| compound | space group | system | functional | remark | mean electron effective mass [m_e] |
|---|---|---|---|---|---|
| YClBr2 | C2/m | - | r²SCAN+D3(BJ)-ATM+SOC | doubtful | 1.36 |
| Al4Te4BrClI2 | #1 | - | r²SCAN+D3(BJ) | - | 0.36 |
| Cs3F2Cl | #164 | - | DFT (PBEsol) | - | 0.40 |
| MgCdO2 | Pmmn | - | DFT (PBEsol) | - | 0.22 |
| KMg3CdP3 | Pmm2 | - | DFT (PBEsol) | - | 0.40 |
| Sn2Sr3BaO8 | #38 | - | DFT (PBEsol) | - | 0.36 |
| ZrTi2Sn2S10 | C2/m | sheet, 1 layer | SOGGA | - | 0.62 |
| InScY2Na4Se8 | #12 | - | DFT-LDA | - | 0.14 |
| AlZn2AgSe4 | #121 | - | HISS | - | 0.16 |
| BaHfP2O8 | C2/m | - | DFT (PBEsol) | - | 1.10 |
| Al2NP | #26 | - | r2SCAN meta-GGA | - | 0.26 |
| GaAlP2 | Cm | - | DFT (PBEsol) | doubtful | 0.34 |
| Bi4ZnMgBa4 | #23 | - | DFT-LDA | - | 0.62 |
| NaSO2Br | #11 | - | r2SCAN meta-GGA | doubtful: it relaxed to a cell whose proportions differ from the given one's by over 8% | 1.00 |
| SnHf2S6 | #162 | 2D form, 3 layers thick | rVV10 | - | 0.39 |
| SnKF3 | #148 | - | DFT (PBEsol) | - | 1.21 |
| BaAl2S4 | P4/nbm | - | HISS+SOC | doubtful | 0.57 |
| Zn2PbSrO2S2 | #156 | - | DFT-LDA | - | 0.27 |
| ZnCd2HgTe4 | P-42m | - | DFT (PBEsol) | - | 0.04 |
| AgCs2Cl7 | #139 | - | DFT (PBEsol) | - | 0.42 |
| Rb2IBrF2 | #63 | - | r2SCAN meta-GGA | - | 1.02 |
| Ga2RaBr6 | #146 | 2D form, 2 layers thick | r²SCAN+D3(BJ)+SOC | - | 1.03 |
| InScTe3 | #36 | 2D form, 2 layers thick | HSE06 hybrid DFT | - | 0.29 |
| WSTe | #160 | 2D form, layer number N = 1 | DFT-LDA | - | 0.62 |